DFT results

Q: What does r2SCAN give for Na2HgO2 (space group Fddd)?
A: The theoretical density is 5.80 g/cc, the E_compound − E_competing phases is 59 meV atom⁻¹ and the E_coh per atom is 2.81 eV per atom.

Task: estimate the r2SCAN result for tetragonal Co5Fe2Ti (space group P4/mmm, No. 123).
Answer: theoretical density 8.03 g/cc, E_compound − E_competing phases 43 meV atom⁻¹, E_coh per atom 4.88 eV per atom and DOS at EF 0.86 per eV per atom

Q: What does r²SCAN+rVV10 give for Cu2AlBS4 (space group Pmn21)?
A: The theoretical density is 3.81 g/cc, the E_compound − E_competing phases is 28 meV atom⁻¹ and the E_coh per atom is 4.52 eV per atom.

Q: What does r2SCAN give for spinel zinc rhodate?
A: The theoretical density is 7.20 g/cc, the E_compound − E_competing phases is -39 meV atom⁻¹ and the E_coh per atom is 4.53 eV per atom.

Task: estimate the r2SCAN result for tetragonal Ag2CaO4 (space group I4_1/a, No. 88).
Answer: theoretical density 5.99 g/cc, E_compound − E_competing phases -61 meV atom⁻¹ and E_coh per atom 3.85 eV per atom

Task: estimate the r²SCAN+U result for KCoCl3 (space group Pm-3m).
Answer: theoretical density 2.90 g/cc and E_compound − E_competing phases 33 meV atom⁻¹

Q: What does rev-vdW-DF2 give for tetragonal IIrTe (space group P4_2/mmc, No. 131)?
A: The theoretical density is 8.51 g/cc, the E_compound − E_competing phases is 82 meV atom⁻¹ and the DOS at EF is 0.19 per eV per atom.

Q: What does PBE give for ZrTa2S6 (space group P-31m)?
A: The theoretical density is 5.15 g/cc, the E_compound − E_competing phases is 37 meV atom⁻¹, the E_coh per atom is 5.73 eV per atom and the DOS at EF is 0.42 per eV per atom.

Q: What does r2SCAN give for Na2Ag2F13 (space group P1)?
A: The theoretical density is 3.47 g/cc, the E_compound − E_competing phases is 41 meV atom⁻¹ and the E_coh per atom is 2.45 eV per atom.

Task: estimate the r2SCAN result for hexagonal Cu3Mn4Ni3Si2 (space group P-6m2, No. 187).
Answer: theoretical density 7.21 g/cc, E_compound − E_competing phases 13 meV atom⁻¹, E_coh per atom 4.31 eV per atom and DOS at EF 0.54 per eV per atom

Q: What does optB86b-vdW give for monoclinic Cl5H3NSb (space group Cm, No. 8)?
A: The theoretical density is 2.26 g/cc and the E_compound − E_competing phases is 226 meV atom⁻¹.

Task: estimate the r²SCAN+U result for cubic CoNbO6Sr2 (space group Fm-3m, No. 225).
Answer: theoretical density 5.99 g/cc and E_compound − E_competing phases -26 meV atom⁻¹